{"compound": "Hf2Si", "space_group": "I4/mcm", "system": "Na replacing Si, 1-in-8 replacement", "method": "HSE06", "D(E) averaged from about 0.4 eV below to about 0.4 eV above EF [states/eV per atom]": 0.361}
{"compound": "AgInS2", "space_group": "Pna2_1", "system": "(100) facet, t_film = 10.5 Å", "method": "r²SCAN+D4", "ionization potential (IP) [eV]": 5.9}
{"compound": "Pt3Pd3S11Cl", "space_group": "P1", "system": "far pair", "method": "HSE06+D3(BJ)", "remark": "doubtful: it includes the strain energy of another functional's geometry", "energy of the pair relative to the two isolated defects [eV]": 0.187}
{"compound": "CoAl3", "space_group": "Cmcm", "system": "neutral vacancy on the Al sublattice (12-fold site), 24-atom supercell, Co-rich conditions", "method": "LDA", "remark": "doubtful: it includes the strain energy of another functional's geometry", "ΔEf [eV]": 1.5}
{"compound": "Mn3TeO8", "space_group": "P2", "system": "neutral Li interstitial, 24-atom cell, from the pure elements", "method": "r²SCAN+rVV10", "remark": "doubtful: it includes the strain energy of another functional's geometry", "ΔEf [eV]": -2.4}
{"compound": "orthorhombic LaTiO3", "space_group": "Pnma", "system": "(100) facet, t_film = 8.4 Å", "method": "optPBE-vdW", "D(E) averaged from about 0.2 eV below to about 0.2 eV above EF [states/eV per atom]": 0.527}
{"compound": "V5Mo4Rh", "space_group": "P4/mmm", "system": "(101) surface, 8.9 Å film", "method": "PBEsol", "E_surf [J/m2]": 3.3}
{"compound": "Mn3FeAl4", "space_group": "P4/mmm", "system": "Os replacing Fe, 1-in-4 replacement", "method": "WC", "D(E) averaged from about 0.4 eV below to about 0.4 eV above EF [states/eV per atom]": 0.839, "spin polarisation in the vicinity of the Fermi level [%]": -46.52, "net spin magnetic moment per cell [Bohr magnetons]": 24.69, "largest local spin magnetic moment μ_spin [Bohr magnetons]": 2.119}